HSE06 run on UNi2As2(100) slab in P4/nmm, no. 129, 8.3 Å thick layer (remark: doubtful) finished: work function = 4.28 eV
PET-MAD-S 1.6 (machine-learned potential) run on Ba4Sr5Ir in I4/mmm, no. 139, neutral barium vacancy (V(Ba)), pure-element reservoirs, 30-atom supercell finished: E_form = 0.85 eV
HSE06 run on Zn6Sb3AsO12 in Pc, no. 7 (remark: doubtful: it includes the strain energy of another functional's geometry) finished: ΔHf = -1.43 eV/atom
r²SCAN run on Li2AgAsS4(100) slab in I-42m, no. 121, 8.3 Å thick layer finished: EA = 4.84 eV
r²SCAN run on Heusler Rh2CuSn in Fm-3m, (110) surface, 4.3 Å film finished: mean nearest-neighbor separation = 2.608 angstrom, height difference between the highest and lowest nuclei in the film = 2.577 angstrom, shortest interatomic distance = 2.585 angstrom
LDA run on BaSbH in P1, no. 1, germanium-on-antimony substitution (Ge(Sb)) (7-fold site), sublattice concentration 1/12 (remark: doubtful) finished: total magnetic moment per cell = 0.002 Bohr magnetons, largest local magnetic moment (spin contribution) = 0.000 Bohr magnetons
LDA run on CoSi(100) slab in Pnma, no. 62, 10.6 Å thick layer (remark: doubtful: it includes the strain energy of another functional's geometry) finished: surface energy per unit area = 3.46 J/m2
HSE06 run on AlBNP(11-20) slab in P3m1, no. 156, 9.5 Å thick layer finished: computed Eg^dir = 2.455 eV
LDA run on TaW3S4Se4 in Pmm2, no. 25, neutral selenium vacancy (V(Se)) (next to 3 W), pure-element reservoirs, 24-atom supercell (remark: doubtful: it includes the strain energy of another functional's geometry) finished: E_form = 3.58 eV
PET-OMAD-S (machine-learned potential) run on SnBr2 in P63/m finished: cell volume per atom = 30.6 Å3/atom
HSE06 run on FePd8Cu2 in C2/m finished: computed bandgap = 0.00 eV
r²SCAN run on YZn3 in Pnma, (001) surface, 9.9 Å film finished: work function = 3.21 eV